## tetragonal Ti₄Fe₅Ga (101) surface (P4/mmm, no. 123), thickness t = 5.7 Å
PBEsol results
work function: 3.76 eV

## La2Rh3Ge (P63/mmc), (10-10) surface, 9.7 Å film
r²SCAN results
work function: 2.85 eV

## orthorhombic La₄As₂TeS (110) surface (Imma, no. 74), thickness t = 6.1 Å
PBEsol results
work function: 3.01 eV

## GaAlGe (F-43m), (110) surface, 4.4 Å film
PBEsol results
work function: 4.31 eV

## rhombohedral TiHf₂NbC₄ (112̄0) surface (R3m, no. 160), thickness t = 4.8 Å
PBEsol results
work function: 3.84 eV

## SnB2O3F2 (P31m), sheet, 3 layers
r2SCAN+rVV10 results
remark: doubtful
work function: 10.23 eV

## SnAu, (110) film, about 15 Å thick, with Bi for the outermost Sn
HLE17 results
work function: 4.85 eV

## rhombohedral Hf₂InN (112̄0) surface (R3m, no. 160), thickness t = 9.6 Å
PBEsol results
work function: 3.48 eV

## monoclinic W₄Mo₂C₃ (010) surface (Cm, no. 8), thickness t = 18.0 Å
PBEsol results
work function: 4.59 eV

## rhombohedral V₃Cr₄ (112̄0) surface (R3m, no. 160), thickness t = 6.1 Å
PBEsol results
work function: 4.91 eV

## tetragonal Hf₂NbGa (110) surface (P4/mmm, no. 123), thickness t = 4.9 Å
BEEF-vdW results
work function: 4.41 eV

## Ag₃Cu, (110)-oriented film, roughly 8 Å in thickness, corresponding to a {100} face of the cubic parent
HSE06 results
remark: doubtful
work function: 3.97 eV